SrCaSe2 [P4/nmm] was studied in r²SCAN+rVV10, where its effective hole mass parallel to the ab plane equals 0.76 mₑ and its c-axis hole mass m_h,c equals 0.92 mₑ. Within r²SCAN, ZnSnO2 [C2/m] is found to have a m*_h,b of 1.2 mₑ, a valence-band hole effective mass at an angle of 11° to c of 8.3 mₑ and a hole mass 11° off the bc-plane normal of 14 mₑ. Within r²SCAN+rVV10, C6H7BrClN [P-1] is found to have a hole effective mass at 24° from [111] of 1.6 mₑ, a hole effective mass at 34° from [10−1] of 3.6 mₑ and an effective hole mass along a direction 23 degrees from the crystallographic b axis of 9.3 mₑ. KPmTe4 [P4/nbm] was studied in r²SCAN+rVV10, where its effective hole mass parallel to the ab plane equals 0.26 mₑ and its c-axis hole mass m_h,c equals 16 mₑ.